Computed values

formula & symmetry & case & functional & remark & highest stable charge state [e] \\
\hline
polar orthorhombic hafnium oxide & Pca2₁ & Mg at the Hf position & HSE06 & the host may rearrange around Mg_Hf(+1); shallow levels aren't counted & 1 \\